Calculated properties

Crystal & Case & Theory & Remark & Result \\
\hline
gas-phase dissociative ionization e⁻ + SnCl2(OMe2) → SnCl(OMe2) + Cl⁺ + 2 e⁻ & - & B2GP-PLYP-D3(BJ)//ωB97X-D3(BJ) & not checked against measurements & thermochemical threshold at 0 K 16.98 eV \\
free pair of neutral magnesium and bromine atoms & most stable electronic state found, E = 0 for the dissociated atoms & scalar-relativistic MP2 & not checked against measurements & potential energy of interaction with the atoms 0.5 Å apart 868.5 eV; potential energy of interaction with the atoms 0.7 Å apart 295.5 eV; potential energy of interaction with the atoms 0.8 Å apart 178.6 eV; potential energy of interaction with the atoms 0.9 Å apart 113.6 eV; potential energy of interaction with the atoms 1 Å apart 75.65 eV; potential energy of interaction with the atoms 1.1 Å apart 51.88 eV \\
NH3 adsorbed on bare GaP(110) & coverage 0.80 per nm², intact & r²SCAN+rVV10 & - & closest bonding distance of adsorbate N to surface Ga 2.08 Å; largest Δd(N-H) on adsorption 0.011 Å \\
reaction Al(N(CH3)2)3Br* → Al(N(CH3)2)2Br* + N(CH3)2* on Al-terminated γ-TiAl(110) & - & rev-vdW-DF2 & this method puts whole depositions too far uphill & surface reaction energy ΔE, each adsorbate in its own cell -0.60 eV \\
amorphous Ga-Zn-O with Ga:Zn = 5:1 & H atom (neighbours Ga at 1.69 Å (which has 3 O), Ga at 1.73 Å (4 O); nearest O at 2.50 and 2.56 Å) at an O vacancy holding two H (charge 0; as two H on metals; the missing O was bonded to 3 Ga; nearest metals Ga at 1.6 Å, Ga at 2.0 Å, Ga at 2.1 Å, Ga at 3.5 Å and Ga at 3.5 Å) & HSE06 on r²SCAN geometries & such values missed their lab check, which had only other elements; a learned potential made the glass & C_Q (e²qQ/h) of ²H 0.071 MHz; electric field gradient asymmetry parameter 0.28 \\
amorphous InGaZnO4 & O atom (bonded to 2 Ga and 1 Zn; 3.23 Å from the defect) at interstitial H (charge -1; as a hydroxyl; nearest metals Ga at 2.3 Å, Ga at 2.5 Å, Zn at 2.8 Å, In at 2.9 Å and In at 3.0 Å) & LAK on r²SCAN geometries & such values missed their lab check; a learned potential made the glass; it may ionize in a larger cell; metals trap two of the electrons, and in HSE06 such forms are almost never as stable as charge +1; includes a lasting rearrangement of the glass & nuclear quadrupole coupling constant C_Q of ¹⁷O -3.45 MHz \\
CdTe & Au-for-Cd substitution (Au$_\text{Cd}$) & r²SCAN+rVV10 with HSE06 band edges & a further charge may be stable; this method missed its lab check & most positive stable charge 0.00 e; lowest value of q among the stable charge states -1 e \\
the gas-phase dissociation SnF(OH)2 → Sn(OH)2 + F & - & r²SCAN-D4//ωB97X-D3(BJ) & not checked against measurements & D_0 3.08 eV \\